Calculated properties

Crystal & Symmetry & System & Functional & Remark & Result \\
\hline
gray tin (tin) & - & lithium on a lattice site, substituted fraction x = 1/32 & r²SCAN & - & lattice constant a 6.545 Å; mean distance from the doped site to its 4 nearest neighbours 2.670 Å; change in volume per atom -0.990 % \\
cobalt tungsten silicide Co₂WSi₂ & Fmmm, No. 69 & - & GGA-PBEsol & - & elastic Debye temperature 438.2 K \\
HfTa₆Mo₂ intermetallic & C2/m, No. 12 & (100) slab, film thickness 9.8 Å & r²SCAN & - & density of states within about 0.2 eV of the Fermi level 1.014 states/eV per atom \\
hafnium niobium silicide HfNb₂Si₂ & P4/mbm, No. 127 & - & GGA-PBEsol & without LO-TO splitting & top optical phonon 466 cm-1 \\